Simulation summary

AlBN2 (P-4m2) by revPBE (remark: doubtful: the cell and its end members may not have kept one structure) => formation energy referenced to the F-43m phases of BN and AlN 339.1 meV per atom